compound	symmetry	functional	formation energy [eV/atom]
HfNbC2	R-3m	r2SCAN meta-GGA	-0.94